Calculated properties

compound & symmetry & method & volumetric mass density [g/cm3] & crystal binding energy relative to isolated atoms [eV atom⁻¹] \\
\hline
SrCaTi₂O₆ & Cmcm, #63 & r²SCAN & 4.59 & 6.46 \\